Calculated properties

crystal; space group; functional; result
Ti2WZn; Fm-3m; r²SCAN; "states at the Fermi level per eV per atom of its element (Ti 3d) 1.06; states at the Fermi level per eV per atom of its element (W 5d) 0.57; states at the Fermi level per eV per atom of its element (Zn 3d) 0.028"
La3Sb2As; Immm, No. 71; r²SCAN+rVV10; "states at the Fermi level per eV per atom of its element (La 5d) 0.059; states at the Fermi level per eV per atom of its element (La 4f) 0.015; states at the Fermi level per eV per atom of its element (Sb 5s) 0.00; states at the Fermi level per eV per atom of its element (Sb 5p) 0.066; states at the Fermi level per eV per atom of its element (As 4s) 0.00; states at the Fermi level per eV per atom of its element (As 4p) 0.037"